Within r2SCAN, ordered Mg$_{0.2}$Cd$_{0.6}$Zn$_{0.2}$Te in Cm, monoclinic (+2% biaxial strain in the (001) plane, other dimensions held) is found to have an average distance from each atom to its closest neighbor of 2.786 Å, a shortest Mg nearest-neighbour distance of 2.822 Å and a longest Mg bond length in the first coordination shell of 2.836 Å.
Within PBE+U, Rb$_{3}$CrO$_{3}$ in P2$_{1}$3, cubic is found to have a largest local magnetic moment (spin contribution) of 2.840 μB.